First-principles data

| crystal | symmetry | case | experimental value | method | result |
|---|---|---|---|---|---|
| CuCdO2 | P-4m2, No. 115 | - | - | PBEsol | E_f -0.78 eV atom⁻¹ |
| PtNiGe | Pmn21 | - | - | r2SCAN | density of states N(E) averaged over approximately EF ± 0.4 eV 0.240 states/eV per atom |
| ZrHfS2Se2 | - | two-dimensional crystal, in-plane εxx = εyy = +0.75% | - | PBEsol | ionization potential 5.95 eV |
| Sn2ZnMgO6 | R3, No. 146 | - | - | PBE | average electron effective mass 0.24 m_0 |
| MoSSe | P-6m2, No. 187 | - | - | MACE-MPA-0+D3(BJ) (machine-learned potential) | mean atomic volume 19.0 Å^3/atom |
| InSc3N4 | C2/m, No. 12 | uniaxial [001] strain of +1.5%, laterally clamped | - | PET-OMat-S (machine-learned potential) | strain energy 2.916 meV/atom; stress along the uniaxial loading direction (positive for tension) 5.249 GPa |
| NaO (disodium peroxide) | P4_2/mmc, No. 131 | - | - | PBE | lowest q = 0 optical phonon frequency ν_opt (minus sign if imaginary) -778.4 1/cm |
| AlGa3As4 | Amm2, No. 38 | - | Ga0.75Al0.25As (alloy, F-43m): band gap = 1.81 eV (film, 300 K, direct, reflectivity) | RPBE+D3 | calculated Eg (direct) 0.662 eV |
| Ni3CoSi8 | Pmmm, No. 47 | sheared by +1.12% between the [001] and [100] axes | - | RPBE | strain energy 0.175 meV/atom; tangential stress 0.366 GPa |
| Zn5S2Se3 | I-4m2 | +1% biaxial strain in the (100) plane | - | PBE | hole effective mass (harmonic mean over directions) 0.272 m_0; strain energy 1.448 meV/atom; avg. in-plane stress (+ = tension) 1.169 GPa |
| WMoO6 | Fm-3m | - | - | PET-OMat-S (machine-learned potential) | polycrystalline P-wave velocity 8.096 km s⁻¹; speed of sound (shear waves, polycrystal) 4.619 km s⁻¹; Debye temperature (elastic) 632.4 K |
| HfC (hafnium(IV) carbide) | Fm-3m, No. 225 | same cell size and shape as NbC | unstrained HfC (Fm-3m): Poisson's ratio = 0.17 (298 K); unstrained HfC (NaCl type, Fm-3m): Debye temperature = 552 K (from elastic constants) | PBE | ν_VRH 0.242; polycrystalline P-wave velocity 7.008 km s⁻¹; speed of sound (shear waves, polycrystal) 4.090 km s⁻¹; Debye temperature (elastic) 603.1 K |